Simulation summary

We ran LAK on r2SCAN geometries on an O atom (bonded to 2 Ga and 1 Zn at 1.84 to 1.97 Å) in InGaZnO₄ with an amorphous structure (no defects, quench #2) (remark: such values missed their lab check; a learned potential made the glass) and found that its quadrupole coupling C_Q of ¹⁷O is -4.71 MHz.